Calculated properties

Sr2GdOsO6 (C2/m) by HSE06 → calculated direct band gap 2.35 eV
BiRuO4 (Cmcm) by r2SCAN → average spin moment per Ru atom including induced moments 2.21 μB
SrPd7Sb2P2 (C2/m) by r2SCAN → interband contribution to ε2 at 0.5 eV 55, interband contribution to ε2 at 0.75 eV 46, interband contribution to ε2 at 1 eV 28, interband contribution to ε2 at 1.25 eV 20, interband contribution to ε2 at 1.5 eV 18, interband contribution to ε2 at 2 eV 13
YPt2Zn3 (Immm) by r2SCAN → worst-axis resistivity scaling figure of merit ρ0 × λ 26.5 ×10⁻¹⁶ Ω m²
SrMnSn2Br8 (P2/m) by r2SCAN+U+rVV10 → energy separation to the next valence band of the same spin 0.12 eV
Zr3Cu3Al2 (P-62m) by r2SCAN → average volume per atom 17.1 Å³/atom
GdC2 (I4/mmm) by r2SCAN → interband contribution to ε2 at 0.5 eV 27, interband contribution to ε2 at 0.75 eV 25, interband contribution to ε2 at 1 eV 7.0, interband contribution to ε2 at 1.25 eV 3.0, interband contribution to ε2 at 1.5 eV 1.6, interband contribution to ε2 at 2 eV 3.7
Ca12MgCu5 (Immm) by r2SCAN → average Bader volume per Ca atom 21.2 Å^3, average Bader volume per Mg atom 69.2 Å^3, average Bader volume per Cu atom 42.3 Å^3